Calculated properties

Crystal	Symmetry	System	Method	Remark	Result
VHfCN	P4/nmm, no. 129	-	MACE-MPA-0 (machine-learned potential)	-	lowest optical-branch frequency at the BZ center (negative for an imaginary mode) 93.56 cm-1
FrGaO₂ (francium gallium oxide)	I4̄2d, no. 122	-1.2% isotropic strain within the (001) plane	HSE12	-	calculated bandgap 5.07 eV
W-Mo-Al compound W₄MoAl	P4/mmm, no. 123	-	DFT-HSE06	-	calculated bandgap 0.00 eV
Sc-Ru-Rh-Ga compound ScRuRhGa	F4̄3m, no. 216	-	DFT-HSE06	-	calculated bandgap 0.00 eV
Mg3ZnSTe3	R3m	on the lattice of Cd3ZnSTe3	DFT-r2SCAN	-	lowest optical-branch frequency at the BZ center (negative for an imaginary mode) 34.97 cm-1
AgAuCl₄ (silver gold chloride)	C2/c, no. 15	+2% isotropic strain within the (001) plane	HSE06+D3(BJ)	without LO-TO splitting	highest phonon wavenumber at q = 0 (without LO–TO splitting) 364 cm-1
Hf-Zr-Pt-Ni compound HfZrPt₄Ni₂	I4/mmm, no. 139	-	AM05	-	calculated bandgap 0.00 eV
Ir3Zn	P-6m2	on the lattice of Co3Zn	HSE12	-	electronic DOS in a window of about ±0.2 eV centered on the Fermi energy 0.538 states/eV per atom; average electron speed at the Fermi level 5.876 10⁵ m/s